| Crystal | System | Method | Remark | Result |
|---|---|---|---|---|
| monoclinic HfO₂ | (V_O–V_O) defect complex, O sites with 4 Hf ligands, mean bond length 2.20 Å, and 4 Hf ligands, mean bond length 2.20 Å, net spin moment 1 μB when the charge is -1 and 0 μB when it is -2 | r2SCAN + one-dimensional multiphonon theory with HSE06 coupling | the spin is unsure; other routes probably dominate; such values missed their lab check badly, and real capture can be far faster | direct multiphonon-emission cross section for conduction-band electron capture at 300 K, q = -1 7e-21 cm² |
| wurtzite GaN | (B_Ga–Fe_Ga) defect complex, net spin moment: 5 μB for charge 0, 4 μB for charge -1 | HSE06 + one-dimensional multiphonon theory | other routes probably dominate; such values missed their lab check badly, and real capture can be far faster | direct multiphonon-emission cross section for conduction-band electron capture at 300 K, q = 0 4e-18 cm²; direct multiphonon-emission cross section for conduction-band electron capture at 150 K, q = 0 5.7e-18 cm²; direct multiphonon-emission cross section for conduction-band electron capture at 450 K, q = 0 3.1e-18 cm²; nonradiative electron capture coefficient at 300 K, direct multiphonon emission, for a center initially in charge state 0 1e-10 cm³/s; Eσ for electron capture near 300 K, initial charge state q = 0 -0.01 eV |
| low quartz (SiO₂) | (P_Si–V_Si) defect complex, net spin moment: 2 μB for charge +1, 1 μB for charge 0 | HSE06 + one-dimensional multiphonon theory | one vibration describes it poorly; from an extrapolated curve; other routes probably dominate; such values missed their lab check badly, and real capture can be far faster | direct multiphonon-emission cross section for conduction-band electron capture at 300 K, q = +1 8.5e-15 cm²; direct multiphonon-emission cross section for conduction-band electron capture at 150 K, q = +1 1.5e-14 cm²; direct multiphonon-emission cross section for conduction-band electron capture at 450 K, q = +1 7.2e-15 cm²; nonradiative electron capture coefficient at 300 K, direct multiphonon emission, for a center initially in charge state +1 1.4e-07 cm³/s; Eσ for electron capture near 300 K, initial charge state q = +1 -0.02 eV |